DFT results

tetragonal BaMg2P2 (space group #139)
functional: GGA-PBEsol
elastic stiffness c33: 74.20 GPa
elastic stiffness c44: 16.38 GPa
Poisson's ratio (Hill): 0.264
longitudinal sound speed in the polycrystalline material: 4.895 km/s
vt (polycrystal): 2.770 km/s
Debye temperature (elastic): 321.2 K